hexagonal Ni$_{2}$AgSn (P6$_{3}$/mmc, hexagonal)
functional: DFT-HSE06
density of states within about 0.2 eV of the Fermi level: 0.438 states/eV per atom

orthorhombic V$_{5}$Ni (Cmmm, orthorhombic)
functional: DFT (LDA)
density of states within about 0.2 eV of the Fermi level: 1.173 states/eV per atom

Ti3Pt (Pm-3n), at 4.5 GPa
functional: mBEEF
density of states within about 0.2 eV of the Fermi level: 1.145 states/eV per atom

tetragonal CuZn$_{2}$Ga (P4/mmm, tetragonal)
functional: DFT-r2SCAN
density of states within about 0.2 eV of the Fermi level: 0.287 states/eV per atom
Drude plasma energy (mean over directions): 9.000 eV
Drude plasma energy (in the basal plane): 9.852 eV
Drude plasma energy (along c): 6.992 eV
resistivity times mean free path, ρλ (mean over directions): 7.960 10⁻¹⁶ Ω m²
resistivity times mean free path, ρλ (in the basal plane): 6.695 10⁻¹⁶ Ω m²

cubic PdCuAl$_{2}$ (Fm$\bar{3}$m, cubic)
functional: AM05
density of states within about 0.2 eV of the Fermi level: 0.201 states/eV per atom
mean Fermi velocity: 12.15 10⁵ m/s

rhombohedral Mo$_{2}$InC (R3m, rhombohedral)
functional: BEEF-vdW
density of states within about 0.2 eV of the Fermi level: 0.625 states/eV per atom
mean Fermi velocity: 4.185 10⁵ m/s

Mo4Al3Pt (Fmm2)
functional: v2-sregTM
density of states within about 0.2 eV of the Fermi level: 0.544 states/eV per atom

IrPtGe (F-43m)
functional: MS1
density of states within about 0.2 eV of the Fermi level: 0.290 states/eV per atom
mean Fermi velocity: 10.65 10⁵ m/s